Simulation summary

Within r2SCAN meta-GGA, a Ga atom (bonded to 4 O and 1 H; to 5 O without the defect; 1.71 Å from the defect) at interstitial H (charge -1; as H on metal; nearest metals Ga at 1.7 Å, Ga at 1.7 Å, Ga at 2.8 Å, Ga at 3.1 Å and Zn at 3.3 Å) in amorphous indium gallium zinc oxide with an atomic ratio of In:Ga:Zn = 2:1:1 (remark: such values missed their lab check; a learned potential made the glass; usually not the lowest form at this charge) is found to have a C_Q(⁷¹Ga) of 12.1 MHz and an asymmetry parameter η of the electric field gradient tensor of 0.63.
Within LAK on r²SCAN geometries, a Ga atom (bonded to 4 O; 2.76 Å from the defect) at interstitial H (charge -1; as a hydroxyl; nearest metals In at 2.6 Å, Ga at 2.8 Å, Ga at 2.8 Å, In at 2.9 Å and Ga at 3.0 Å) in amorphous In-Ga mixed oxide with a molar In-to-Ga ratio of 3:1 (remark: such values missed their lab check; a learned potential made the glass; it may ionize in a larger cell; metals trap two of the electrons, and in HSE06 such forms are almost never as stable as charge +1) is found to have a C_Q(⁷¹Ga) of 18.4 MHz.